DFT results

| Compound | Symmetry | System | Functional | Remark | Formation energy E_f [eV] |
|---|---|---|---|---|---|
| TaMoS3Se | P-3m1, no. 164 | neutral Se vacancy (V_{Se}), 36-atom simulation cell, with respect to the elemental phases | r2SCAN+rVV10 | - | 2.44 |
| Ti6Ga2O | Fm-3m, no. 225 | neutral native O interstitial (O_{i}), 36-atom simulation cell, with respect to the elemental phases | MS-PBEl | doubtful: it includes the strain energy of another functional's geometry | -2.58 |